Calculations on Sn-substitutional Mg in freestanding ML 1T-SnS₂ with HSE06 (remark: a charge is only barely stable) yield a preferred charge state when the Fermi level lies at the middle of the band gap of 0.00 e, a largest stable q (signed) of 2 e and a lowest thermodynamically stable charge state of -2 e. Calculations on Mo_ad on free-standing ML 2H-MoSe₂ with HSE06 (remark: a charge is only barely stable) yield a preferred charge state when the Fermi level lies at the middle of the band gap of 1 e, a largest stable q (signed) of 1 e and a lowest thermodynamically stable charge state of -1 e. Calculations on Na_ad on free-standing ML 2H-WS₂ with r2SCAN+rVV10 yield a preferred charge state when the Fermi level lies at the middle of the band gap of 1 e. Calculations on freestanding monolayer 2H-MoS₂ with OH at the S site with r2SCAN+rVV10 yield a preferred charge state when the Fermi level lies at the middle of the band gap of 1 e. With HSE06, we obtain for C on B's site beside C on N's site in free-standing monolayer h-BN a preferred charge state when the Fermi level lies at the middle of the band gap of 0.00 e and an only stable defect charge of 0.00 e. Calculations on the Ti adatom on freestanding 1L β-arsenene with rev-vdW-DF2 yield a preferred charge state when the Fermi level lies at the middle of the band gap of 0.00 e. Calculations on an adatom of F on free-standing monolayer GeS (puckered) with rev-vdW-DF2 yield a preferred charge state when the Fermi level lies at the middle of the band gap of -1 e. Calculations on Cl_ad on free-standing ML 2H-WSe₂ with HSE06 yield a preferred charge state when the Fermi level lies at the middle of the band gap of -1 e, a largest stable q (signed) of 0.00 e and a lowest thermodynamically stable charge state of -1 e.